TS2 for H$_{3}$O⁺-promoted hydrolytic cleavage of the Si–N bond of SiF$_{3}$–NHCH$_{3}$, a cluster model of SiCN, in water, 3 further explicit waters, etchant at 1 mol/L, associative path; at this point: H transfer by ωB97M-V/SMD//B3LYP-D4 => Wiberg index of the scissile Si–N bond to the leaving group 0.48, charge of the central Si in Knizia's intrinsic atomic orbital scheme 2.04 e, IAO charge on the leaving N -0.62 e
SiH$_{3}$SiH$_{2}$ adsorbed on the Ru/Si-terminated (110) facet of RuSi with CsCl-type structure at an Cl precoverage of 7.2 per nm², surface cell area 0.97 nm² by RPBE//rev-vdW-DF2 (remark: the same calculation in rev-vdW-DF2 missed its lab check on clean surfaces; the surface itself rearranges; an adsorbate has partly split; a bond is so stretched that an adsorbate may be little more than its pieces; an adsorbed state may be short-lived; the clean surface was searched harder than the layer) => ΔΔE_ads vs. clean surface (positive = weaker binding) 1.73 eV
AlN (wurtzite), Mg content 25% and Ge content 25% of cation sites, fully relaxed, one Al$_{24}$Mg$_{12}$Ge$_{12}$N$_{48}$ SQS, uniform switching through the layered hexagonal (P6_3/mmc) structure by DFT (r2SCAN) (remark: the same calculation in r2SCAN+rVV10 missed its lab check; real films switch at far lower fields) => ideal coercive field from the steepest point of the switching energy profile, forward 35.0 MV/cm, intrinsic switching field from the maximum slope of the energy path, backward 31.8 MV/cm
dissociation of adsorbed COH into adsorbed OH and adsorbed carbon on the Si-terminated ZrSi$_{2}$(021) surface (axis setting c < a < b) by harmonic transition-state theory on RPBE//rev-vdW-DF2 => log10(k$_{1}$/s⁻¹), forward step, T = 200 °C 8.3, log10(k$_{1}$/s⁻¹), forward step, T = 300 °C 9.0, log10(k$_{1}$/s⁻¹), forward step, T = 400 °C 9.5, log10 of the backward rate constant in site⁻¹ s⁻¹ at 300 °C and unit coverages -6.6
Si-doped AlAs (F-43m, 6.25% of As sites substituted, 1.4×10²¹ cm⁻³), neutral dopants in a periodic supercell, undoped r2SCAN lattice parameters, without SOC by TASK on r²SCAN geometries (remark: not checked against measurements) => M$_{rms}$·V$_{cell}$ for dopant scattering of holes (q = 0.78 Å⁻¹, states 0.18 eV from E$_{v}$) 130 eV Å³
Al monomer at an A step (square microfacet) on Ni(111) by transition-state theory on RPBE (remark: the same calculation in r2SCAN+rVV10 missed its lab check on barriers; only a scale, as the barrier is under 3 kT) => terrace site-to-site jump frequency per path at 25 °C 2.3e+11 s⁻¹, terrace site-to-site jump frequency per path at 100 °C 3.8e+11 s⁻¹, terrace site-to-site jump frequency per path at 250 °C 6.8e+11 s⁻¹, terrace site-to-site jump frequency per path at 400 °C 9.4e+11 s⁻¹
excess Zr atom in non-crystalline Mo$_{2}$C, starting positions at the largest voids, after relaxation, mean over sites by DFT (r2SCAN) (remark: this method missed its lab check; a learned potential made the glass; other atoms move most in some hops; single hops understate the barrier to diffusion) => lowest barrier for a single hop 3.52 eV, saddle-point solution energy of the lowest-barrier hop vs. bulk Zr 3.61 eV
SiH2(NEt2)2 adsorbed on bare β-Ga2O3(010), coverage 0.49 per nm², reacted: split into SiC8H21N2 (on Ga and O) and H (on Ga), 1 Si-H bond opened by HSE06-D3//r²SCAN+rVV10 (remark: not checked against measurements; the surface is metastable, as it has a lower form; other products may be lower) => ΔE$_{ads}$, reactive, from the gas phase (exothermic < 0) -3.89 eV